Computed values

rev-vdW-DF2 gives substitutional I at a top-layer Si site of the Si/Ti-terminated Ti5Si3(0001) surface (off-site relaxation of I) a z(I) − z(top atoms of clean surface) of 1.09 angstrom, an I off-centering distance of 1.12 angstrom, a r(I–nearest Ti) of 2.93 angstrom, a Bader effective charge of I of -0.68 e and a maximum host-atom displacement of 0.47 angstrom.